vanadyl arsenate (space group P1) was studied in DFT (r2SCAN), where its decomposition energy (negative if stable) equals 322 meV/atom.

Within DFT (r2SCAN), Mg2InRuO6 (space group R3) is found to have a decomposition energy (negative if stable) of 28 meV/atom.

Within r²SCAN+rVV10, WBi3 (space group P3m1) is found to have a decomposition energy (negative if stable) of 49 meV/atom.

YSbSe (space group P4/nmm) was studied in r²SCAN+D4, where its decomposition energy (negative if stable) equals -13 meV/atom.

Within DFT (r2SCAN), ZnAl2B2ON4 (space group P21) is found to have a decomposition energy (negative if stable) of 41 meV/atom and an E_coh of 5.82 eV per atom.

YIn3O3 (space group P3m1) was studied in DFT (r2SCAN), where its decomposition energy (negative if stable) equals 35 meV/atom.

BiSc2Se5 (space group C2/m) was studied in r²SCAN+rVV10, where its decomposition energy (negative if stable) equals 40 meV/atom and its E_coh equals 4.39 eV per atom.

Within r²SCAN+rVV10, Pb2S (space group P4/nmm) is found to have a decomposition energy (negative if stable) of 17 meV/atom, an E_coh of 3.52 eV per atom and a total DOS at the Fermi energy of 0.19 per eV per atom.